First-principles data

Compound & Space group & System & Functional & Remark & Result & expt. \\
\hline
FeNb2 & #47 & double counting: fixed, bands: pbesol, kelvin: 600 & PBEsol+DMFT at 600 K with a fixed double counting, paramagnetic & - & energy gap from paramagnetic DMFT 0.0 eV; mass renormalisation factor within DMFT 1.66; Sommerfeld constant per formula unit calculated within DMFT 13.3 mJ/(mol K²); largest persistent on-site moment along one axis in the paramagnetic DMFT solution 0.75 μB; largest DMFT instantaneous on-site magnetic moment (z component) 1.89 μB & - \\
Sn5MgN4 & #10 & - & r²SCAN+rVV10 & - & magnetic moment 0.00 μB/atom & - \\
K4CdSbAs & R3m & - & r²SCAN & - & compression modulus 14 GPa & - \\
Al2Au2Zr & #139 & - & r²SCAN & - & volume per atom 17.6 Å³/atom & - \\
Zn2Cu3O5 & #1 & - & r²SCAN & - & max. atomic moment 0.59 μB; magnetization 0.00 T; lowest energy among non-FM spin configurations, referenced to FM -65 meV per magnetic atom & - \\
TiMnTe2 & #164 & - & r²SCAN+rVV10 & - & enthalpy of formation -0.44 eV/atom & - \\
CuZn3O3 & P21212 & - & r²SCAN & - & magnetic moment 0.00 μB/atom & - \\
SnCs2I4Cl2 & #12 & - & r²SCAN & - & magnetic moment 0.00 μB/atom & - \\
Co3VY & #59 & no spin & r²SCAN & - & enthalpy of formation 0.10 eV/atom & - \\
HfGaScO5 & #15 & - & r²SCAN & - & theoretical density 6.52 g/cm3; energy above the convex hull of competing phases 113 meV/atom; cohesive energy (E_coh) 6.60 eV/atom & - \\
CoHfP & #62 & - & r²SCAN & - & enthalpy of formation -1.10 eV/atom & - \\
Ag2HfGeO5 & P212121 & - & r²SCAN & - & volume per atom 13.2 Å³/atom & - \\
CuHgF7 & P21 & - & SCAN & - & theoretical density 5.29 g/cm3 & - \\
Th3SbAs3 & #161 & - & HSE & - & theoretical energy gap 0.38 eV & - \\
barium metal & #229 & no spin & r²SCAN & - & enthalpy of formation 0.00 eV/atom & - \\
Cu3V2O6 & C2/m & - & r²SCAN+U & - & magnetic moment 0.09 μB/atom & - \\
Ni2Co3Fe5 & #166 & - & r²SCAN & - & theoretical density 8.32 g/cm3; energy above the convex hull of competing phases 73 meV/atom; cohesive energy (E_coh) 4.79 eV/atom; total density of states (TDOS) at E_F 1.21 per eV per atom & - \\
MoHfN & #129 & - & r²SCAN & - & shear modulus μ 157 GPa; elastic modulus 394 GPa & - \\
Rh2ZnSiS6 & #12 & - & r²SCAN+rVV10 & - & theoretical density 4.63 g/cm3; energy above the convex hull of competing phases 4 meV/atom; cohesive energy (E_coh) 4.40 eV/atom & - \\
RuAu2O6 & #134 & - & r²SCAN & - & theoretical density 8.52 g/cm3; energy above the convex hull of competing phases 94 meV/atom; cohesive energy (E_coh) 3.74 eV/atom & - \\
triplite-type lithium iron fluorosulphate & - & - & r²SCANh & - & volume per atom 10.9 Å³/atom & - \\
ZnCo & #187 & - & r²SCAN & - & lowest energy among non-FM spin configurations, referenced to FM 13 meV per magnetic atom & - \\
Sn13Fe2 & #2 & - & r²SCAN & - & max. atomic moment 1.86 μB; magnetization 0.00 T; absolute DOS spin polarization at E_F 0.00 %; lowest energy among non-FM spin configurations, referenced to FM -5 meV per magnetic atom & - \\
GeSi2H & #2 & - & r²SCAN & - & enthalpy of formation 0.04 eV/atom & - \\
MoNaO2 & #166 & - & r²SCAN+U, by a search for non-collinear orders & - & net magnetic moment (non-collinear calculation) 0.00 μB per formula unit & - \\
VSr2O4 & #139 & - & r²SCAN+U & - & theoretical density 5.21 g/cm3; energy above the convex hull of competing phases -12 meV/atom & - \\
SnMn4Ti5H4 & #65 & - & r²SCAN & - & theoretical density 5.65 g/cm3; cohesive energy (E_coh) 3.81 eV/atom; total density of states (TDOS) at E_F 0.323 per eV per atom & - \\
lanthanum orthophosphate & #88 & - & r²SCAN & - & enthalpy of formation -3.24 eV/atom & LaPO4 (monoclinic, P21/c): formation enthalpy -1912.5 kJ/mol (298 K) \\
HfNiYN3 & #62 & - & r²SCAN & - & enthalpy of formation -1.38 eV/atom & - \\
CuTi2SbO6 & P21/c & - & r²SCAN+rVV10 & the magnetic order is undecided & magnetic moment 0.02 μB/atom & - \\
C14 FeBe2 & P63/mmc & double counting: fixed, bands: r2scan, kelvin: 600 & r²SCAN+DMFT at 600 K with a fixed double counting, paramagnetic & - & energy gap from paramagnetic DMFT 0.0 eV; largest persistent on-site moment along one axis in the paramagnetic DMFT solution 0.90 μB; largest DMFT instantaneous on-site magnetic moment (z component) 1.88 μB & FeBe2 (P63/mmc): band gap 0 eV (a metal, no gap) \\
GaCu2BS4 & #121 & - & r²SCAN+rVV10 & - & theoretical density 4.34 g/cm3; energy above the convex hull of competing phases 40 meV/atom; cohesive energy (E_coh) 4.29 eV/atom & - \\